Simulation summary

1. ZnInGaO4 in R3m, Er on Zn's site: DD-RSH-CAM + a hydrogenic model with r2SCAN's band mass (remark: the host's gap may be too wide; this method missed its lab check; 4f levels left out) transition level above valence band (+1/0) 4.44 eV, transition level below conduction band (+1/0) 0.03 eV
2. gas-phase dissociative ionization e⁻ + GaMe2(OH) → GaMe(OH) + CH3⁺ + 2 e⁻: B2GP-PLYP-D3(BJ)//ωB97X-D3(BJ) (remark: not checked against measurements) thermochemical threshold energy at 0 K 12.90 eV
3. bare Si(100) p(2×2) surface with tilted dimers, C atom (bonded to H, 2 C and Hf; one of 5 alike) of intact adsorbed HfCp(NMe2)3, surface coverage 0.85 nm⁻²: r2SCAN on r2SCAN+rVV10 geometries (remark: partly dissociated, with a bond stretched by over 18%; less sure, as electrons probably drifted into a level that the hole pulls down) Bader charge of C (with the core hole, counting its charge) -1.30 e, adsorbate's gain of Bader electrons with the core hole (which overstates the charge transfer) 0.33
4. clean Si(001)-2×1 with a single As atom immediately beneath the site, reaction GeH4(g) → GeH3* + H* (dissociative adsorption) at the two atoms of one dimer (bare Si and bare Si), 2.36 nm² supercell: transition-state theory on rev-vdW-DF2//r2SCAN+rVV10 (remark: r2SCAN+rVV10 missed its lab check on barriers) log10 of the rate of crossing the barrier in s⁻¹ (from the gas at 1 Torr, per free site, 400 °C) 2.0, log10 of the rate of crossing the barrier in s⁻¹ (from the gas at 1 Torr, per free site, 600 °C) 2.3, log10 of the rate of crossing the barrier in s⁻¹ (from the gas at 1 Torr, per free site, 800 °C) 2.5, log10 of the rate of crossing the barrier in s⁻¹ (from the gas at 1 Torr, per free site, 1000 °C) 2.6, log10 of the rate constant of crossing the barrier in s⁻¹ (from the adsorbed state, 400 °C) 9.2, log10 of the rate constant of crossing the barrier in s⁻¹ (from the adsorbed state, 600 °C) 9.9
5. CH<sub>3</sub>C adsorbed on the Mo/N-terminated (001) surface of β-Mo<sub>2</sub>N: rev-vdW-DF2 net Bader charge on the adsorbate -0.94 e, work function change on adsorption (one adsorbate per 1.08 nm²) -0.28 eV, highest harmonic wavenumber of the adsorbate 2976 cm-1
6. amorphous SiO2 with one OH group to six Si (modelled as Si36O75H6), reaction Si-O + NH3 → Si-NH2 + H-O of one molecule with one Si-O bond, at one 1.63 Å bond picked for a low transition state, with the attacked Si bonded to 4 O, and the leaving O to 2 Si at an angle of 138° to the bond, in the product: r2SCAN+rVV10 (remark: the glass is a bond-switching model) Bader charge of the attacked Si 3.22 e, Bader charge of the leaving O -1.52 e, Bader charge of the molecule's N -1.61 e, Bader charge of the transferred H 0.67 e
7. InP in F-43m, under a constant hydrostatic tension of 2 GPa, in tension along [100], other stresses relaxed, stress and strain counted from the hydrostatic state: r²SCAN volume change (at 1% tensile strain) 0.4 %, volume change (at 2.5% tensile strain) 0.9 %, volume change (at 5% tensile strain) 1.8 %, volume change (at 7.5% tensile strain) 2.8 %, volume change (at 10% tensile strain) 4.0 %, volume change (at 12.5% tensile strain) 5.2 %
8. trimethylaluminium on clean Re(0001), non-dissociative adsorption, θ = 0.95 nm⁻²: rev-vdW-DF2 (remark: the same calculation in r2SCAN+rVV10 missed its lab check; counts from the monomer, though the vapour can be largely dimers) adsorption energy (negative if bound) -1.80 eV
9. amorphous In-Ga-Zn-O (In:Ga:Zn = 1:3:6), Zn atom (bonded to 4 O; to 5 O without the defect; 3.91 Å from the defect) at interstitial H (charge -1; as a hydroxyl; nearest metals Zn at 2.4 Å, Zn at 2.4 Å, In at 2.6 Å, Zn at 2.7 Å and Zn at 2.7 Å): r²SCAN (remark: such values missed their lab check; a learned potential made the glass; metals trap two of the electrons, and in HSE06 such forms are almost never as stable as charge +1) quadrupole coupling C_Q of ⁶⁷Zn 18.1 MHz, field-gradient asymmetry η 0.73
10. monoclinic HfO<sub>2</sub>, Au dopant on a Hf site (Au<sub>Hf</sub>), most stable configuration of each charge state: HSE (remark: the supercell may bias an open shell's anisotropy; not checked against measurements) slope of the formation energy with tensile biaxial strain in the (001) plane (charge +2, Fermi level at the valence band top) 90 meV/%, slope of the formation energy with tensile strain under uniaxial stress along [100] (charge +2, Fermi level at the valence band top) 65 meV/%
11. SiO on the (110) surface of molybdenum: optB88-vdW//rev-vdW-DF2 (remark: the same calculation in rev-vdW-DF2 missed its lab check on binding energies) harmonic free energy of adsorption at 10 Pa (200 °C) -2.04 eV, harmonic free energy of adsorption at 10 Pa (300 °C) -1.79 eV, harmonic free energy of adsorption at 10 Pa (400 °C) -1.54 eV
12. the gas-phase dissociation SO2Cl2⁻ → SO2Cl⁻ + Cl: ωB97M-V//ωB97X-D3(BJ) (remark: not checked against measurements) dissociation energy at 0 K 1.12 eV
13. H-transfer step from adsorbed CH<sub>3</sub>CH(CH<sub>2</sub>)OH to the Rh(111) surface, CH<sub>3</sub>CH(CH<sub>2</sub>)OH* → CH<sub>3</sub>CH(CH)OH* + H*: harmonic transition-state theory on r2SCAN+rVV10//rev-vdW-DF2 (remark: the same calculation in rev-vdW-DF2 missed its lab check on barriers; the slab's lower magnetic state isn't used) log10 of the forward rate constant in s⁻¹ (200 °C) 10.7, log10 of the forward rate constant in s⁻¹ (300 °C) 11.1, log10 of the forward rate constant in s⁻¹ (400 °C) 11.3, log10 of the backward rate constant in s⁻¹ (300 °C, per site at unit coverages) 7.6
14. isolated neutral Ti–Au atom pair, lowest state found, head-on (180° c.m. scattering), c.m. energies: scalar-relativistic PBE0 (remark: not checked against measurements) distance of closest approach (at 1000 eV) 0.641 Å, distance of closest approach (at 3000 eV) 0.4568 Å
15. wurtzite-type Al<sub>0.75</sub>Sc<sub>0.25</sub>N with lutetium substituted on 4.17% of the cation sites, fully relaxed, single Al<sub>34</sub>Sc<sub>12</sub>Lu<sub>2</sub>N<sub>48</sub> SQS: HSE longitudinal sound speed along c at open circuit 8.71 km/s
16. a-Al<sub>2</sub>O<sub>3</sub> (7.2 OH/nm²), reaction MoCl5 → MoCl4* + Cl* at a full inhibitor layer of 1,3-diisopropylimidazol-2-ylidene (bound by IiPr → IiPr*; 0.9 per nm²), surface cell area 1.11 nm²: optB88-vdW//r2SCAN+rVV10 (remark: not checked against measurements; from a constrained structure, not a true saddle; one patch of a glass that a learned potential made; the slab has a lower form) transition-state energy (relative to the separated reactants) -1.01 eV, activation barrier (from the adsorbed state) 1.20 eV, shift of the transition-state energy by the inhibitor (inhibited less uninhibited surface, each at its best site) 0.57 eV